## TlH₂SCl [Pmma]
r²SCAN+rVV10 results
average electron effective mass: 0.36 mₑ

## Tl₃Mn₂VF₉ [P3̄m1]
r²SCAN+U results
average electron effective mass: 0.47 mₑ